compound, space group, method, remark, E − E(Pmmn) [meV/atom]
dyscrasite (Ag3Sb), "Pmm2, #25", r²SCAN, doubtful: it includes the strain energy of another functional's geometry, 67.39
ZrHfO4, "Cmmm, #65", PBE, -, -11.01
Nb2O5, "P2/m, #10", SevenNet-l3i5+D3(BJ) (machine-learned potential), -, 19.91
Ta2O5, "Pbam, #55", LDA, doubtful: it includes the strain energy of another functional's geometry, 123.8
ZnMgO2, "R-3m, #166", SCAN, doubtful: it includes the strain energy of another functional's geometry, 2.47
CoSi, Fm-3m, MACE-MPA-0 (machine-learned potential), -, 545.1
Hg2STe, "P4/mmm, #123", SCAN, doubtful: it includes the strain energy of another functional's geometry, 33.07